Calculated properties

rev-vdW-DF2 run on cesium palladium platinum selenide Cs₂Pd₂PtSe₄ (space group Fmmm) finished: energy of mixing from Cs2Pd3Se4 and Cs2Pt3Se4 in the Fmmm structure = -3.875 meV/atom